[DFT (r2SCAN)] NiIrO4 (space group Cmmm), (100) surface, ending in O over NiIrO2: tensile surface stress averaged over directions = 1.1 N/m
[DFT (r2SCAN)] PdPt3Cu2 (space group P-3m1), (10-11) surface, ending in half a plane of Pt over PdCu2: tensile surface stress averaged over directions = 1.5 N/m